Within TPSS, NbHf5C6 in C2/m (remark: doubtful: it includes the strain energy of another functional's geometry) is found to have a heat of formation of -1.07 eV per atom.